First-principles data

silanol-terminated SiO2(101) in the α-cristobalite structure, αOH = 4.9 OH/nm² (single silanols only), reaction O-H* + SiMe3Cl + H2O → O-SiMe3* + HCl + H2O (first ligand exchange), 1.63 nm² slab cell
functional: ωB97M-V//r²SCAN+rVV10
remark: r2SCAN+rVV10 missed its lab check on barriers
activation barrier (from the adsorbed state): 1.21 eV
transition-state energy (relative to the separated reactants): -0.05 eV
reverse barrier (from an intermediate): 1.03 eV